First-principles data

According to rev-vdW-DF2//r²SCAN+rVV10, the reaction Al* + Hacnac(g) → Al(acnac)* + H* (on O) (acnac = 4-iminopent-2-en-2-olate) at a top Al atom (originally bonded to 3 O) on amorphous Al2O3 at zero adsorbate coverage (periodic surface cell, 1.11 nm² in area) (remark: not checked against measurements; one patch of a glass that a learned potential made) has a reaction energy of the ligand's uptake of -2.37 eV. At the RPBE//r²SCAN+rVV10 level, the reaction Al* + F* + Al(CH3)3(g) → Al(CH3)* + AlF(CH3)2(g) at a top Al atom (originally bonded to 5 F) on amorphous AlF3 (1.39 nm² cell) (remark: not checked against measurements; one site of one small amorphous model) shows a reaction energy of the ligand's uptake of -0.25 eV. According to ωB97M-V//r²SCAN+rVV10, the reaction Hf(Me2amd)2* + F* + H(Me2amd)(g) → Hf(Me2amd)3* + HF(g) (Me2amd = N,N'-dimethylacetamidinate) at a top Hf atom (originally bonded to already come out onto the surface, 6.3 Å from its site, and has 6 F) on F-terminated m-HfO2(-111) (18.3 F nm⁻²) (reconstructed surface, 1.31 nm² cell) (remark: not checked against measurements; includes a rearrangement of the surface; the surface has many rebuilt forms, and lower ones may exist; the surface is metastable, as it has a lower form) has a reaction energy of the ligand's uptake of 0.33 eV.